{"compound": "orthorhombic ZrTa₃Si₄", "space_group": "Pmm2", "method": "PET-OMAD-S (machine-learned potential)", "bulk modulus K [GPa]": 164}
{"compound": "hexagonal nickel trialuminide", "space_group": "P-6m2", "method": "PBE", "density of states N(E) averaged over approximately EF ± 0.2 eV [states/eV per atom]": 0.408, "average Fermi velocity [10⁵ m/s]": 5.916}
{"compound": "t-zirconium oxide", "system": "+1.5% biaxial strain in the (110) plane", "method": "GLLB-SC", "calculated E_gap [eV]": 7.1, "experimental value": "unstrained ZrO2 (tetragonal, P42/nmc): band gap = 5.8 eV"}
{"compound": "tetragonal CoRuSn₄", "space_group": "P4/mmm", "method": "MACE-MPA-0 (machine-learned potential)", "remark": "without LO-TO splitting", "highest optical phonon frequency at Γ [cm^-1]": 169}